Within rev-vdW-DF2, the reaction Ru(EtCp)(dmpd)* + O* → Ru(EtCp)* + CH3C(CH2)CHC(CH3)CH2O* on Ru(0001) (dmpd: 2,4-dimethylpentadienyl) (remark: this method missed its lab check; an adsorbed state has a lower form, perhaps behind a barrier; the path may rise further; a lower path, on which other bonds change too, may exist; only an estimate, as no saddle converged) is found to have a reaction barrier referenced to the separately adsorbed reactants of 1.29 eV.

the reaction CH3C(C)CH3* + O* → CH3C(C)CH2* + OH* on Mo(110) was studied in optB88-vdW//rev-vdW-DF2 (remark: the same calculation in rev-vdW-DF2 missed its lab check), where its reaction barrier referenced to the separately adsorbed reactants equals 1.28 eV.